DFT results

At the PBE+D3(BJ) level, a two-dimensional crystal of orthorhombic ordered WS1.5Se0.5 [Pmn21] (1 layer) (remark: doubtful) shows a valence band maximum below the vacuum level of 5.30 eV.
According to DFT-PBE, a (10-10) slab of NiAs-type PbPt (15.2 Å film) has a density of states N(E) averaged over approximately EF ± 0.2 eV of 0.614 states/eV per atom.
At the MACE-MPA-0 (machine-learned potential) level, rhombohedral GaInNSb [R3m] shows a K0 of 55 GPa.
According to HSE06@PBE, a (11-20) slab of rhombohedral potassium zinc phosphide K4ZnP2 [R-3m] (13.9 Å film) has a theoretical smallest valence-to-conduction band gap at the same k-point of 1.131 eV.